| formula | space group | system | functional | remark | result |
|---|---|---|---|---|---|
| tetragonal NbCs3O8 | I-42m, no. 121 | - | DFT (PBEsol) | doubtful | hole mass (harmonic mean over directions) 4.745 m_e |
| triclinic GaAl2InAs3Sb | P1, no. 1 | - | r2SCAN meta-GGA | - | volume 25.7 Å³ per atom |
| Ag2GaFeTe4 | I-4 | - | BLYP | doubtful: it includes the strain energy of another functional's geometry | formation energy 0.02 eV per atom |
| tetragonal perovskite lead titanate | - | -1.6% uniaxial strain along [001] | PW91 | - | energy relative to the unstrained cell 0.354 meV/atom; uniaxial stress, positive in tension -0.419 GPa |